With DFT-PBEsol, we obtain for MnRh3Ga2 (space group P-3m1) (spins 90° spiral) (remark: doubtful) an energy relative to the solution from a ferromagnetic initial guess of 29.90 meV per Mn atom. Calculations on Pd3ScCd2 (space group P4/mmm) with BEEF-vdW yield an average DOS within approximately ±0.2 eV of the Fermi level of 0.432 states/eV per atom. Calculations on Al3Ga2InN6 (space group P3m1) ((0001) biaxial strain, ε∥ = -2.25%, ε⊥ = 0) with DFT-PBEsol (remark: without LO-TO splitting) yield a highest Γ-point phonon frequency of 864 cm⁻¹. Calculations on a two-dimensional crystal of NbS2 with WC yield a lowest ω_opt(Γ) (< 0 if imaginary) of 217.1 cm⁻¹. Calculations on AlNiLa (space group P-6m2) with rev-vdW-DF2 yield an E_form of -0.42 eV atom⁻¹. With SCAN, we obtain for ordered ScTe0.75Se0.25 (space group Cmmm) (uniaxial strain ε = +2.4% along [100]) a theoretical Eg of 0.00 eV. With optB88-vdW, we obtain for C2HgN2Se2 (space group P21/c) a mean atomic volume of 21.5 Å³/atom. Calculations on Pd4Co (space group I4/m) (↑↓↑↓ spin stacking of (001) planes) with DFT-r2SCAN yield a net magnetization of 0.00 μB/atom. Calculations on Ni7Mo (space group Fm-3m) ((001) biaxial strain, ε∥ = -4.5%, ε⊥ = 0) with DFT-PBEsol yield a spin polarization near EF of -3.10 %, a maximum spin magnetic moment on a single atom of 0.069 μB, a strain energy of 83.58 meV atom⁻¹ and an average of the two in-plane principal stresses (tension taken as positive) of -30.12 GPa. Calculations on HfMnCu2S4 (space group I-42m) (biaxially strained by +1% in the (010) plane) with DFT-HSE06 yield a largest Hf–ligand distance in the first coordination shell of 2.411 Å and a strain perpendicular to the (010) plane of -0.949 %. Calculations on Ba3SrGe2O6 (space group P-3m1) (on the lattice of Ba3SrSn2O6) with DD-RSH-CAM+SOC yield a theoretical min. direct gap of 4.094 eV. Calculations on Ti2N2S (space group Cmc21) (uniaxial strain ε = -1% along [001]) with DFT-HSE06 yield a theoretical min. direct gap of 2.240 eV.